Cu2HoGe2 (I4/mmm) | r²SCAN | shear modulus of elasticity 61.7 GPa | Young's modulus E 157 GPa | Poisson ratio (ν) 0.27 | mass density 8.82 g cm⁻³ | bulk modulus −V(∂P/∂V) 113 GPa | A^U 0.09
Au3Sb2F18 (P2_1/c) | r2SCAN+rVV10 | shear modulus of elasticity 10.8 GPa | Young's modulus E 29.0 GPa | Poisson ratio (ν) 0.34 | mass density 6.10 g cm⁻³ | bulk modulus −V(∂P/∂V) 28.9 GPa | A^U 1.9
C7H8Cl3N4ORe (P-1) | r2SCAN+rVV10 | shear modulus of elasticity 6.0 GPa | Young's modulus E 15.7 GPa | Poisson ratio (ν) 0.32 | mass density 2.68 g cm⁻³ | bulk modulus −V(∂P/∂V) 13.7 GPa | A^U 3.7
Mn3Hf3Ge2Si (P-62m) | r²SCAN | shear modulus of elasticity 90.0 GPa | Young's modulus E 221 GPa | Poisson ratio (ν) 0.23 | mass density 9.96 g cm⁻³ | bulk modulus −V(∂P/∂V) 136 GPa | A^U 0.22